Within DD-PBE0 on HSE06 geometries, the complex formed by Be substituting for Ga and an interstitial F atom in hexagonal gallium nitride (charge -1, spin 1/2, about Cs symmetry, nucleus: Ga with 4 N at 1.96 to 1.97 Å, 2.46 Å from the atom with the most spin) (remark: the isotropic part lacks core polarization) is found to have a Fermi contact term for ⁶⁹Ga of -75.6 MHz and a ⁶⁹Ga anisotropic hyperfine parameter b (A∥ = a + 2b) of 2.91 MHz.
The complex formed by Li substituting for Ga and an interstitial H atom in beta-gallium oxide (charge +1, spin 1, on the Ga site with 4 O at a mean 1.84 Å, about Cs symmetry, nucleus: Ga with 6 O at 1.93 to 2.07 Å, 2.0 Å from the atom with the most spin, mean of 2 alike) was studied in DD-PBE0 on HSE06 geometries (remark: the isotropic part lacks core polarization), where its Fermi contact term for ⁶⁹Ga equals -29.1 MHz and its ⁶⁹Ga anisotropic hyperfine parameter b (A∥ = a + 2b) equals -0.26 MHz.
Within r²SCAN on HSE06 geometries, Au substituting for Ga in ZB gallium arsenide (charge 0, spin 1, about C3v symmetry, nucleus: Ga with 4 As at 2.43 to 2.46 Å, 3.97 Å from the atom with the most spin, mean of 3 alike) (remark: the ground state is unsure; sensitive to the k-mesh; rough, as it's sensitive to the k-mesh; the isotropic part lacks core polarization; in a test radical the isotropic part was over 25% off the all-electron value) is found to have a Fermi contact term for ⁶⁹Ga of 13.6 MHz and a ⁶⁹Ga anisotropic hyperfine parameter b (A∥ = a + 2b) of 2.47 MHz.